DFT results

TiS (P63/mmc), Sb substituting for Ti, 1 in 18 / DFT (LDA) (remark: doubtful: it includes the strain energy of another functional's geometry) / substitution energy 5.93 eV